Simulation summary

Calculations on the gas-phase reaction cyclo[C(CH2CH3)(SiCl3)CHCHCHCH] → EtCp + SiCl3 with a collision-limit estimate on CCSD(T)//PBE0-D3(BJ) with Lindemann falloff (remark: not checked against measurements) yield a log10 of an upper bound on the rate constant in s⁻¹ (300 °C, in 100 Pa of N2) of -7.7.
With HSE06 on r²SCAN geometries, we obtain for an O atom (neighbours Ga at 1.85 Å (which has 4 O), Ga at 1.87 Å (4 O), Zn at 2.00 Å (3 O), Zn at 2.43 Å (4 O); 3.48 Å from the defect) at an O vacancy (charge 0; the missing O was bonded to 2 Ga and 1 Zn; nearest metals Ga at 1.4 Å, Zn at 1.8 Å, Ga at 2.1 Å, Ga at 3.3 Å and Zn at 3.3 Å) in amorphous oxide of Ga and Zn in the atomic ratio 1:1 (remark: such values missed their lab check; a learned potential made the glass; the sign means little, as η is near 1) a quadrupole coupling C_Q of ¹⁷O of 3.53 MHz and a field-gradient asymmetry η of 0.90.
With DFT-r2SCAN, we obtain for a silicon dangling bond backed by one atom each of germanium, oxygen and silicon with added fluorine close to where HfO<sub>2</sub>/SiO<sub>2</sub> meets Si<sub>0.5</sub>Ge<sub>0.5</sub>(001) strained to silicon (0.6 Å into the Si0.5Ge0.5 from interface 1, the upper (001) face of Si0.5Ge0.5 against SiO2) (remark: one site in one model; the site was built around H, so may be tight; a lower structure may be missing; not checked against measurements) a binding energy (positive if bound) relative to a free F atom (charge 0 before and after) of 6.15 eV, a binding energy (positive if bound) relative to a free F atom (Fermi level at the VBM of Si0.5Ge0.5) of 6.15 eV, a binding energy (positive if bound) relative to a free F atom (Fermi level at mid-gap of Si0.5Ge0.5) of 6.15 eV and a binding energy (positive if bound) relative to a free F atom (Fermi level at the CBM of Si0.5Ge0.5) of 6.15 eV.
With HSE06-D3(BJ)//r²SCAN+rVV10, we obtain for the etch step (*Ge)2(*GeCl)SiCl + HCl(g) → (*Ge)2SiCl2 + *GeHCl (HCl breaking the Si-Ge dimer bond; Ge in place of three of the site's Si neighbours) on Si(100)-(2×1), with one Cl on each dimer atom (1.18 nm² cell) (remark: not checked against measurements) an adsorption energy before reaction (negative if bound) of -0.20 eV and a reaction energy (from the separated reactants to the product) of 0.06 eV.
Calculations on a suspended (100)-oriented film, 1.1 nm in thickness, of Mo (Im-3m, #229) (7 atomic layers, with 10.1 N atoms/nm² adsorbed in an ordered layer on the top face, 300 K, current along [001]) with RPBE on rescaled r²SCAN geometries (remark: not checked against measurements) yield a ballistic conductance per width of 11.9 G₀/nm, a ballistic conductance per cross-sectional area of 0.828 ×10¹⁵ S/m², a ratio to the bulk's ballistic conductance per area of 0.664, a ratio to the bulk's conductivity (at the same constant relaxation time) of 0.326 and a share of the ballistic conductance in the majority spin channel of 54 %.
With ωB97M-V/SMD//B3LYP-D4, we obtain for the first transition state in the aqueous oxidation of the Si-Si bond of Si(SiH3)(OH)2-SiH3 (a cluster model of silicon) by H2O2 with F⁻ (3 further explicit waters, etchant at 1 mol/L, its parts already together, multistep oxidation; at this point: Si-O forms and H transfer) a Si-Si Wiberg bond order (bond to the leaving group) of 0.89, an intrinsic atomic orbital charge on the central Si of 1.10 e, an intrinsic atomic orbital charge on the leaving Si of 0.28 e and a Si-O Wiberg bond order (forming bond) of 0.31.
Calculations on a single interstitial Nb atom in a-Ta<sub>2</sub>N (relaxed from the largest voids, mean over sites) with DFT-r2SCAN (remark: not checked against measurements; a learned potential made the glass; the glass settled further at some sites) yield a solution energy (against bulk Nb) of -0.25 eV.
With HSE06 on r²SCAN geometries, we obtain for an O atom (bonded to 3 In; 3.21 Å from the defect) at an O vacancy (charge 0; the missing O was bonded to 2 In and 1 Ga; nearest metals In at 1.4 Å, Ga at 1.7 Å, In at 2.2 Å, Ga at 3.7 Å and Ga at 3.7 Å) in amorphous form of InGaZnO<sub>4</sub> (remark: such values missed their lab check; a learned potential made the glass) a quadrupole coupling C_Q of ¹⁷O of 5.04 MHz.
Calculations on substitutional N on the O site in amorphous In-Ga-O (In:Ga = 2:1) (mean over 5 sites with 2 In + 1 Ga around the replaced O) with DFT-HSE06 (remark: a learned potential made the glass; not checked against measurements, and a related check on crystals missed; a single hole may be bound too weakly) yield a transition level below conduction band (+1/0) of 0.74 eV, a transition level below conduction band (0/-1) of 0.33 eV, a transition level above valence band (+1/0) of 1.78 eV and a transition level above valence band (0/-1) of 2.19 eV.
Calculations on an O vacancy in a stack of amorphous HfO<sub>2</sub> sandwiched between Ti<sub>3</sub>AlC(001) electrodes (5.3 Å from the electrode's outer plane at interface 2, in the amorphous HfO2, at a site bonded to 4 Hf, 7.2×10¹³ per cm²) with LAK (remark: one site in one model; not checked against measurements) yield a formation energy at the electrode's Fermi level (against O2 molecules) of 6.85 eV, a scavenging energy to move this site's O into the electrode (negative if favourable) (between the electrode's inner atoms) of 2.79 eV, a scavenging energy to move this site's O into the electrode (negative if favourable) (in a vacancy of C that the electrode already has) of 1.39 eV and an energy to move this site's O to the nearer interface (negative if favourable) of 1.40 eV.
Calculations on the intermediate state of parallel-stacked bilayer InSe midway between the AbbA BccB and AbbA CaaC configurations (under a vertical pressure of 8 GPa, sites lettered from the bottom, anions in capitals) with rev-vdW-DF2 (remark: not checked against measurements; sensitive to the choice of valence shells) yield an energy (enthalpy) relative to AbbA BccB stacking of 115.84 meV per unit cell and an interlayer spacing between the facing atomic planes of 2.482 Å.
Calculations on Br at the S position (BrS) in molybdenite (MoS<sub>2</sub>) (P6<sub>3</sub>/mmc, #194) with DFT-HSE06 (remark: this method missed its lab check) yield a highest stable charge of 1 e.
Calculations on Al-doped Si (Fd-3m, 7.7×10²⁰ cm⁻³, 1.56 at.% substitutional Al) (periodic array of neutral dopants, at the undoped r2SCAN lattice, no spin-orbit coupling) with DFT-r2SCAN (remark: not checked against measurements) yield a Fermi level below the valence band edge (undoped host with as many holes in jellium) of 0.257 eV.
With r²SCAN+rVV10, we obtain for one CH4 molecule in hydrogenated amorphous silicon carbonitride (SiCN:H) with 21% H (modelled as Si46N32C26H28) (at one cell's bottleneck, in a ring of 7 Si, 5 C and 2 N atoms, centred 1.33 Å from the nearest atom of the undisturbed glass, closest contact H to H 1.50 Å, at the transition state) (remark: the glass is a bond-switching model; bonds of the glass change; for the intact gas, which may also react with the glass) a harmonic wavenumber of the guest with the glass held still (13th highest mode) of 350 cm-1 and a harmonic wavenumber of the guest with the glass held still (14th highest mode) of 270 cm-1.
Calculations on the reaction Ta(NMe2)5 → C10H29N5Ta* + H* (by C-H scission; Ta(NMe2)5 = pentakis(dimethylamido)tantalum) on bare ruthenium(0001) (1.01 nm² cell, gas at 10 Pa) with transition-state theory on r²SCAN+rVV10 (remark: this method missed its lab check on sticking probabilities; with estimated vibrations) yield a log10 of the net rate per site in s⁻¹, ignoring competing reactions (150 °C) of 4.1, a log10 of the net rate per site in s⁻¹, ignoring competing reactions (250 °C) of 4.1, a log10 of the net rate per site in s⁻¹, ignoring competing reactions (350 °C) of 4.0 and a log10 of the net rate per site in s⁻¹, ignoring competing reactions (450 °C) of 4.0.
Calculations on S-covered Ir(111) at a coverage of 1.3 S atoms/nm², starting from the clean surface (0.76 nm² cell) with r²SCAN+rVV10 (remark: this method missed its lab check on level shifts) yield a work function of 5.49 eV and a change in work function from the unmodified surface of -0.16 eV.
With a collision-limit estimate on ωB97M-V//PBE0-D3(BJ), we obtain for the gas-phase reaction GeMe3(hmds) → GeMe3 + hmds (hmds: bis(trimethylsilyl)amido) (remark: not checked against measurements) a log10 of an upper bound on the high-pressure rate constant in s⁻¹ (200 °C) of -20.6, a log10 of an upper bound on the high-pressure rate constant in s⁻¹ (300 °C) of -13.3 and a log10 of an upper bound on the high-pressure rate constant in s⁻¹ (400 °C) of -8.2.
Calculations on the etch step NF3(g) → F (on 1 In) + NF2 (on 1 P) (NF3 breaking its N-F bond) on clean (110) surface of InP (1.47 nm² cell) with transition-state theory on r²SCAN+rVV10 (remark: not checked against measurements) yield a log10 of the rate of crossing the barrier in s⁻¹ (from the gas at 1 Torr, per free site, 25 °C) of 4.7, a log10 of the rate of crossing the barrier in s⁻¹ (from the gas at 1 Torr, per free site, 250 °C) of 3.7, a log10 of the rate of crossing the barrier in s⁻¹ (from the gas at 1 Torr, per free site, 600 °C) of 3.4, a log10 of the rate constant of crossing the barrier in s⁻¹ (from the adsorbed state, 25 °C) of 11.4, a log10 of the rate constant of crossing the barrier in s⁻¹ (from the adsorbed state, 250 °C) of 11.8 and a log10 of the rate constant of crossing the barrier in s⁻¹ (from the adsorbed state, 600 °C) of 12.1.
Calculations on the Σ99 (771)[1-10] symmetric tilt grain boundary in fcc Ag with DFT-r2SCAN (remark: a lower structure may exist; may depend on the cell's size) yield a shortest Ag-Ag distance of 2.70 Å.
With HSE06 on r²SCAN geometries, we obtain for an O atom (bonded to 3 In and 1 Zn; 3.26 Å from the defect) at an O vacancy (charge 0; the missing O was bonded to 2 In and 2 Zn; nearest metals In at 1.4 Å, Zn at 1.8 Å, Zn at 2.6 Å, In at 2.6 Å and Zn at 3.1 Å) in amorphous In-Ga-Zn oxide (In:Ga:Zn = 5:1:3) (remark: such values missed their lab check; a learned potential made the glass; the sign means little, as η is near 1) a quadrupole coupling C_Q of ¹⁷O of 2.06 MHz.
Calculations on Co on Ga's site in β-Ga2O3 (C2/m) (octahedral Ga site, neutral, 1e20 defects/cm³, averaged over directions) with PBEsol (partly with r²SCAN force constants) + T-matrix and Boltzmann transport (remark: the same calculation in r2SCAN missed its lab check) yield a lattice thermal conductivity at 300 K (with only the defect's mass change) of 16.9 W/(m K) and a lattice thermal conductivity at 300 K (with only the defect's force-constant change) of 16.3 W/(m K).
With r²SCAN-D4//ωB97X-D3(BJ), we obtain for gaseous P(NMe2) (name: (dimethylamido)phosphorus) (remark: not checked against measurements) a vertical ionization energy of 6.85 eV, an adiabatic ionization energy of 6.82 eV, a vertical electron affinity of 0.50 eV, an adiabatic electron affinity of 0.68 eV and an anion vertical detachment energy of 0.70 eV.
Calculations on Zr-for-Hf substitution at the (100)-plane 180° ferroelectric domain wall in o-phase (Pca2_1) HfO<sub>2</sub> (with the tetragonal pattern kept and the polar layers in register, charge 0, defect at (0, 0, 0) of the non-polar parent's cell, one defect per 51 Å² of wall) with PBEsol on r²SCAN+rVV10 geometries (remark: not checked against measurements; the fixed cell favours places midway through a step) yield a binding energy to the wall (positive if they attract) of 0.006 eV.
Calculations on an In atom (bonded to 7 O; to 6 O without the defect; 3.44 Å from the defect) at interstitial H (charge -1; as H on metal; nearest metals Ga at 1.6 Å, Ga at 2.1 Å, Ga at 3.1 Å, In at 3.2 Å and In at 3.2 Å) in amorphous In-Ga-Zn oxide (In:Ga:Zn = 3:1:1) with HSE06 on r²SCAN geometries (remark: such values missed their lab check, which had only other elements; a learned potential made the glass; usually not the lowest form at this charge) yield a quadrupole coupling C_Q of ¹¹⁵In of 228 MHz.